First-principles data

formula; symmetry; functional; result
monoclinic Ag4AuSe2; No. 9; r2SCAN meta-GGA; energy of formation -0.03 eV/atom
Ac(HSO4)3; P63; r2SCAN meta-GGA; "electrons per atom (filled shells, Ac 6d) 1.0; band centre from the valence band top (filled shells, Ac 6d) -4.53 eV; electrons per atom (filled shells, Ac 5f) 0.4; band centre from the valence band top (filled shells, Ac 5f) -3.41 eV; electrons per atom (filled shells, H 1s) 0.3; band centre from the valence band top (filled shells, H 1s) -8.08 eV"
tetragonal CdBi2; No. 139; r²SCAN+rVV10; resistivity times mean free path along worst axis 14.8 ×10⁻¹⁶ Ω m²
Cs2RbVCl6; Fm-3m; r²SCAN+U+rVV10; "field gradient Vzz (Cs) 0.39 ×10²¹ V/m²; field gradient's asymmetry (Cs) 0.00; quadrupole coupling size (Cs) 0.033 MHz; highest NQR line (Cs) 0.007 MHz; field gradient Vzz (Rb) -0.04 ×10²¹ V/m²; field gradient's asymmetry (Rb) 0.00"
orthorhombic NiMn5O4(BO3)2; No. 26; r²SCAN+U; "energy above hull 12 meV/atom; density 4.69 g/cm³"
tetragonal SrFe4Si6; No. 121; r2SCAN meta-GGA; "states at the Fermi level per eV per atom of its element (Sr 4d) 0.032; states at the Fermi level per eV per atom of its element (Fe 3d) 0.13; states at the Fermi level per eV per atom of its element (Si 3p) 0.025"
rhombohedral CsRb2Np3O12; No. 166; r²SCAN shifted to the HSE06 gap; "onset of direct absorption at 1 per μm 3.27 eV; theoretical onset above band gap 0.46 eV; onset of direct absorption at 10 per μm 3.32 eV; direct absorption at 589 nm 0.00 per μm; efficiency of an ideal solar cell 0.5 μm thick by direct absorption 3.3 %"
Na6HgTe4; Imm2; r²SCAN+rVV10; "electrons per atom (filled shells, Hg 5d) 10; band centre from the valence band top (filled shells, Hg 5d) -6.88 eV; electrons per atom (filled shells, Te 5s) 1.8; band centre from the valence band top (filled shells, Te 5s) -10.03 eV; electrons per atom (filled shells, Te 5p) 5.2; band centre from the valence band top (filled shells, Te 5p) -1.35 eV"
RbTlMgBr6; P312; HSE06 hybrid DFT; theoretical band gap 2.69 eV
orthorhombic InAlN2; No. 26; r2SCAN meta-GGA; "hole mass (along a) 0.44 m_e; hole mass (along c) 3.2 m_e; hole mass (along b) 5.0 m_e"
La3Ni2IrZn3; P-62m; r2SCAN meta-GGA; "absorption of a small sphere in water (400 to 700 nm) 18 μm²/μm³; absorption of a small sphere in water (700 to 1350 nm) 4.5 μm²/μm³"
monoclinic BiMgSe2I; No. 12; r²SCAN+rVV10; "electron density of states mass 0.81 m_e; effective density of conduction states at 300 K 1.8e+19 per cm³; distance to the next conduction band 0.42 eV; hole mass 0.94 m_e; hole density of states mass 3.4 m_e; effective density of valence states at 300 K 1.6e+20 per cm³"
monoclinic Sr5Bi2; No. 15; r²SCAN+rVV10; energy of formation -0.77 eV/atom
tetragonal Sc2Ti2Ge2C; No. 139; r2SCAN meta-GGA; "nearest neighbours (Ti–C) 2.05 Å; nearest neighbours (Sc–C) 2.32 Å; nearest neighbours (Ti–Ge) 2.80 Å"
orthorhombic Y4GaGe3; No. 25; r2SCAN meta-GGA; "absorption of a small sphere in water (400 to 700 nm) 13 μm²/μm³; absorption of a small sphere in water (700 to 1350 nm) 8.2 μm²/μm³"
Cs2RbOCl; Cmcm; r²SCAN+rVV10 shifted to the HSE06 gap; "theoretical onset above band gap 0.37 eV; onset of direct absorption at 10 per μm 4.06 eV; direct absorption at 589 nm 0.00 per μm; efficiency of an ideal solar cell 0.5 μm thick by direct absorption 6.8 %"